First-principles data

Q: What does DFT-HSE06 give for Sn8TeS7 (Cm) (remark: doubtful: it includes the strain energy of another functional's geometry)?
A: The mixing energy relative to SnS and SnTe in the Pnma structure is 16.38 meV atom⁻¹.